Computed values

With HSE06 + one-dimensional multiphonon theory, we obtain for the Sc_Si defect in diamond cubic Si in Fd-3m (net spin 0 μB at charge +1 and 1 μB at charge 0, in a metastable form at charge +1) (remark: a lower electronic state was found; one charge would lose its carrier to a band; one vibration describes it poorly; such values missed their lab check badly, and real capture can be far faster) a direct multiphonon hole capture cross-section at 300 K, charge state 0 of 1.6e-16 cm², a direct multiphonon hole capture cross-section at 150 K, charge state 0 of 5.8e-18 cm², a direct multiphonon hole capture cross-section at 450 K, charge state 0 of 4.2e-16 cm², a hole trapping coefficient at 300 K via direct multiphonon emission, trap charge state 0 prior to capture of 2.5e-09 cm³/s and an Ea of the hole-capture cross-section σp(T) around 300 K (initial charge state q = 0) of 0.08 eV. Calculations on the gas-phase reaction GaF2Cl → GaFCl + F with ωB97M(2)//PBE0-D3(BJ) (remark: not checked against measurements) yield a bond dissociation enthalpy at 298 K of 503.1 kJ mol⁻¹. With ωB97M-V/SMD//B3LYP-D4, we obtain for the second intermediate in the aqueous cleavage of the Si-Si bond of Si(SiH3)(CH3)(OH)-SiH3 (a cluster model of silicon with carbon) by OH⁻ (3 further explicit waters, etchant at 1 mol/L, associative path; at this point: with the bond broken and a new group on the center) a central Si atomic charge (IAO) of 1.40 e and an IAO atomic charge on the departing Si atom of -0.27 e. With harmonic transition-state theory on r²SCAN+rVV10//rev-vdW-DF2, we obtain for SiH2F* → SiHF* + H* on the Si-terminated tetragonal WSi2(112) surface (remark: the same calculation in rev-vdW-DF2 missed its lab check on barriers) a log₁₀ of the forward rate constant kf (s⁻¹) at 200 °C of 6.2, a log₁₀ of the forward rate constant kf (s⁻¹) at 300 °C of 7.2 and a log₁₀ of the forward rate constant kf (s⁻¹) at 400 °C of 7.9. With DFT (r2SCAN), we obtain for S substituting for Al at the Σ5 (210)[001] symmetric tilt grain boundary in L1_2-Al3Sc (substituting for Al 0.4 Å from the boundary plane, one solute atom per 1.12 nm²) (remark: not checked against measurements; the solute relaxes over 1 Å off that site) an E_seg relative to a substitutional site in bulk Al3Sc (negative if bound) of -0.40 eV. Calculations on the etch reaction 1/2 Al2O3(s) + 3 HCOOH(g) → Al(HCOO)3(g) + 1.5 H2O(g) of Al2O3 (bulk) in R-3c with ωB97M-V//r²SCAN+rVV10 (remark: only r2SCAN+rVV10 has a lab check's verdict) yield an energy change of the overall reaction per etched atom of 0.79 eV. Calculations on gaseous BOCl2⁻ (singlet, anion of: dichlorooxoboron) with ωB97X-D3(BJ) yield a harmonic frequency 1 of 6 (lowest to highest) of 250 1/cm, a harmonic frequency 2 of 6 (lowest to highest) of 350 1/cm, a harmonic frequency 3 of 6 (lowest to highest) of 486 1/cm, a harmonic frequency 4 of 6 (lowest to highest) of 528 1/cm, a harmonic frequency 5 of 6 (lowest to highest) of 657 1/cm and a harmonic frequency 6 of 6 (lowest to highest) of 1684 1/cm. With LAK on r²SCAN geometries, we obtain for an O atom (bonded to 2 In, 1 Ga and 1 Zn; 3.13 Å from the defect) at an O vacancy (charge +2; the missing O was bonded to 2 Ga and 2 Zn; nearest metals Ga at 2.1 Å, Zn at 2.2 Å, Zn at 2.3 Å, Ga at 2.3 Å and In at 3.4 Å) in melt-quenched amorphous InGaZnO4 (quench rate 3 K/ps) (remark: such values missed their lab check; a learned potential made the glass) a C_Q (e²qQ/h) of ¹⁷O of -2.81 MHz.